First-principles data

- β-Ga2O3 [C2/m], Se on O's site, threefold (two octahedral Ga neighbors) O site, neutral, 1e20 defects/cm³: r²SCAN + T-matrix and Boltzmann transport (remark: this method missed its lab check) mean defect scattering rate of 1.5 THz phonons 1.1 ns⁻¹, mean defect scattering rate of 2 THz phonons 4.8 ns⁻¹, mean defect scattering rate of 3 THz phonons 36 ns⁻¹, mean defect scattering rate of 4 THz phonons 93 ns⁻¹, mean defect scattering rate of 6 THz phonons 79 ns⁻¹
- 4H-SiC [P63mc], In on C's site, 4H polytype, hexagonal (h) C site, charge +1, 2 unpaired electrons, no free-carrier scattering, 1e20 defects/cm³: r²SCAN + T-matrix and Boltzmann transport (remark: this method missed its lab check on dopants that give free carriers; the defect's scattering is probably a little low; leaves out scattering by the defect's spin or reorientation) mean defect scattering rate of 2 THz phonons 3.8 ns⁻¹, mean defect scattering rate of 3 THz phonons 550 ns⁻¹, mean defect scattering rate of 4 THz phonons 190 ns⁻¹, mean defect scattering rate of 6 THz phonons 160 ns⁻¹, mean defect scattering rate of 8 THz phonons 210 ns⁻¹, mean defect scattering rate of 12 THz phonons 150 ns⁻¹
- wurtzite BeO, Be vacancy, charge -2, no free-carrier scattering, 1e20 defects/cm³: HSE06 (partly with r²SCAN force constants) + T-matrix and Boltzmann transport (remark: the same calculation in r2SCAN missed its lab check on dopants that give free carriers; the defect's scattering is probably a little low; a lower structure may have been missed; this charge state may not be the stable one) mean defect scattering rate of 3 THz phonons 0.89 ns⁻¹, mean defect scattering rate of 4 THz phonons 3.0 ns⁻¹, mean defect scattering rate of 6 THz phonons 18 ns⁻¹, mean defect scattering rate of 8 THz phonons 83 ns⁻¹, mean defect scattering rate of 12 THz phonons 120 ns⁻¹, mean defect scattering rate of 16 THz phonons 110 ns⁻¹
- C [Fd-3m], Y on C's site, neutral, 1 unpaired electron, 1e20 defects/cm³: r²SCAN + T-matrix and Boltzmann transport (remark: this method missed its lab check; leaves out scattering by the defect's spin or reorientation; rough, as a distortion around the defect is nearly unstable) mean defect scattering rate of 4 THz phonons 650 ns⁻¹, mean defect scattering rate of 6 THz phonons 430 ns⁻¹, mean defect scattering rate of 8 THz phonons 56 ns⁻¹, mean defect scattering rate of 12 THz phonons 100 ns⁻¹, mean defect scattering rate of 16 THz phonons 180 ns⁻¹, mean defect scattering rate of 24 THz phonons 150 ns⁻¹
- diamond cubic Si [Fd-3m], thallium at a substitutional site, charge -1, no free-carrier scattering, 1e20 defects/cm³: HSE06 (partly with r²SCAN force constants) + T-matrix and Boltzmann transport (remark: the same calculation in r2SCAN missed its lab check on dopants that give free carriers) mean defect scattering rate of 1 THz phonons 2.1 ns⁻¹, mean defect scattering rate of 1.5 THz phonons 58 ns⁻¹, mean defect scattering rate of 2 THz phonons 530 ns⁻¹, mean defect scattering rate of 3 THz phonons 36 ns⁻¹, mean defect scattering rate of 4 THz phonons 82 ns⁻¹, mean defect scattering rate of 6 THz phonons 100 ns⁻¹
- monoclinic HfO2, lithium at an interstitial site, charge +1, no free-carrier scattering, 1e20 defects/cm³: PBEsol (partly with r²SCAN force constants) + T-matrix and Boltzmann transport (remark: the same calculation in r2SCAN missed its lab check on dopants that give free carriers; the defect's scattering is probably a little low; the host's anharmonic force constants fit less well than usual) mean defect scattering rate of 1.5 THz phonons 0.93 ns⁻¹, mean defect scattering rate of 2 THz phonons 3.2 ns⁻¹, mean defect scattering rate of 3 THz phonons 31 ns⁻¹, mean defect scattering rate of 4 THz phonons 36 ns⁻¹, mean defect scattering rate of 6 THz phonons 64 ns⁻¹, mean defect scattering rate of 8 THz phonons 84 ns⁻¹
- GaInZnO4 [R3m], tantalum substitutional on zinc, ordered model, charge +3, no free-carrier scattering, 1e20 defects/cm³: r²SCAN + T-matrix and Boltzmann transport (remark: this method missed its lab check on dopants that give free carriers; the defect's scattering is probably a little low; the real, disordered material conducts heat much less well) mean defect scattering rate of 0.5 THz phonons 0.11 ns⁻¹, mean defect scattering rate of 1 THz phonons 2.2 ns⁻¹, mean defect scattering rate of 1.5 THz phonons 19 ns⁻¹, mean defect scattering rate of 2 THz phonons 210 ns⁻¹, mean defect scattering rate of 3 THz phonons 93 ns⁻¹, mean defect scattering rate of 4 THz phonons 100 ns⁻¹
- cubic BAs [F-43m], phosphorus substitutional on arsenic, neutral, 1e20 defects/cm³: PBEsol (partly with r²SCAN force constants) + T-matrix and Boltzmann transport (remark: the same calculation in r2SCAN missed its lab check) mean defect scattering rate of 1.5 THz phonons 0.084 ns⁻¹, mean defect scattering rate of 2 THz phonons 0.27 ns⁻¹, mean defect scattering rate of 3 THz phonons 1.4 ns⁻¹, mean defect scattering rate of 4 THz phonons 6.9 ns⁻¹, mean defect scattering rate of 6 THz phonons 44 ns⁻¹, mean defect scattering rate of 8 THz phonons 46 ns⁻¹
- zinc-blende AlP [F-43m], antimony substitutional on aluminum, charge +2, no free-carrier scattering, 1e20 defects/cm³: r²SCAN + T-matrix and Boltzmann transport (remark: this method missed its lab check on dopants that give free carriers; the defect's scattering is probably a little low) mean defect scattering rate of 1 THz phonons 0.53 ns⁻¹, mean defect scattering rate of 1.5 THz phonons 4.0 ns⁻¹, mean defect scattering rate of 2 THz phonons 25 ns⁻¹, mean defect scattering rate of 3 THz phonons 230 ns⁻¹, mean defect scattering rate of 4 THz phonons 96 ns⁻¹, mean defect scattering rate of 6 THz phonons 64 ns⁻¹
- alpha-Al2O3, rhodium substitutional on aluminum, neutral, 1e20 defects/cm³: PBEsol (partly with r²SCAN force constants) + T-matrix and Boltzmann transport (remark: the same calculation in r2SCAN missed its lab check) mean defect scattering rate of 2 THz phonons 0.95 ns⁻¹, mean defect scattering rate of 3 THz phonons 5.8 ns⁻¹, mean defect scattering rate of 4 THz phonons 24 ns⁻¹, mean defect scattering rate of 6 THz phonons 140 ns⁻¹, mean defect scattering rate of 8 THz phonons 97 ns⁻¹, mean defect scattering rate of 12 THz phonons 89 ns⁻¹
- BN [F-43m], hafnium substitutional on boron, charge +1, no free-carrier scattering, 1e20 defects/cm³: HSE06 (partly with r²SCAN force constants) + T-matrix and Boltzmann transport (remark: the same calculation in r2SCAN missed its lab check on dopants that give free carriers; the defect's scattering is probably a little low; from a small supercell, whose images affect the defect strongly) mean defect scattering rate of 3 THz phonons 110 ns⁻¹, mean defect scattering rate of 4 THz phonons 470 ns⁻¹, mean defect scattering rate of 6 THz phonons 54 ns⁻¹, mean defect scattering rate of 8 THz phonons 58 ns⁻¹, mean defect scattering rate of 12 THz phonons 110 ns⁻¹, mean defect scattering rate of 16 THz phonons 130 ns⁻¹
- 2H-AlN, antimony substitutional on aluminum, charge +2, no free-carrier scattering, 1e20 defects/cm³: r²SCAN + T-matrix and Boltzmann transport (remark: this method missed its lab check on dopants that give free carriers; the defect's scattering is probably a little low) mean defect scattering rate of 2 THz phonons 2.3 ns⁻¹, mean defect scattering rate of 3 THz phonons 24 ns⁻¹, mean defect scattering rate of 4 THz phonons 250 ns⁻¹, mean defect scattering rate of 6 THz phonons 130 ns⁻¹, mean defect scattering rate of 8 THz phonons 93 ns⁻¹, mean defect scattering rate of 12 THz phonons 90 ns⁻¹
- Ge-I, copper at an interstitial site, charge +1, no free-carrier scattering, 1e20 defects/cm³: HSE06 (partly with r²SCAN force constants) + T-matrix and Boltzmann transport (remark: the same calculation in r2SCAN missed its lab check on dopants that give free carriers; rough, as an atom is too loosely held to be harmonic; rough, as it relaxed to another structure than r2SCAN's; that move may be an artifact of one k-point) mean defect scattering rate of 0.5 THz phonons 0.039 ns⁻¹, mean defect scattering rate of 1 THz phonons 2.3 ns⁻¹, mean defect scattering rate of 1.5 THz phonons 150 ns⁻¹, mean defect scattering rate of 2 THz phonons 50 ns⁻¹, mean defect scattering rate of 3 THz phonons 56 ns⁻¹, mean defect scattering rate of 4 THz phonons 38 ns⁻¹
- wurtzite ZnO [P63mc], P on Zn's site, charge +3, no free-carrier scattering, 1e20 defects/cm³: r²SCAN + T-matrix and Boltzmann transport (remark: this method missed its lab check on dopants that give free carriers; the defect's scattering is probably a little low) mean defect scattering rate of 1.5 THz phonons 8.6 ns⁻¹, mean defect scattering rate of 2 THz phonons 120 ns⁻¹, mean defect scattering rate of 3 THz phonons 130 ns⁻¹, mean defect scattering rate of 4 THz phonons 120 ns⁻¹
- zinc-blende InP [F-43m], Si on P's site, charge -1, no free-carrier scattering, 1e20 defects/cm³: HSE06 (partly with r²SCAN force constants) + T-matrix and Boltzmann transport (remark: the same calculation in r2SCAN missed its lab check on dopants that give free carriers; the defect's scattering is probably a little low; the change in the bonds probably reaches beyond the atoms calculated) mean defect scattering rate of 0.5 THz phonons 0.0039 ns⁻¹, mean defect scattering rate of 1 THz phonons 0.090 ns⁻¹, mean defect scattering rate of 1.5 THz phonons 1.6 ns⁻¹, mean defect scattering rate of 2 THz phonons 18 ns⁻¹, mean defect scattering rate of 3 THz phonons 17 ns⁻¹
- zinc-blende GaAs, tungsten substitutional on gallium, charge +1, 2 unpaired electrons, no free-carrier scattering, 1e20 defects/cm³: PBEsol (partly with r²SCAN force constants) + T-matrix and Boltzmann transport (remark: the same calculation in r2SCAN missed its lab check on dopants that give free carriers; the defect's scattering is probably a little low; leaves out scattering by the defect's spin or reorientation) mean defect scattering rate of 0.5 THz phonons 0.065 ns⁻¹, mean defect scattering rate of 1 THz phonons 1.6 ns⁻¹, mean defect scattering rate of 1.5 THz phonons 25 ns⁻¹, mean defect scattering rate of 2 THz phonons 59 ns⁻¹, mean defect scattering rate of 3 THz phonons 45 ns⁻¹, mean defect scattering rate of 4 THz phonons 37 ns⁻¹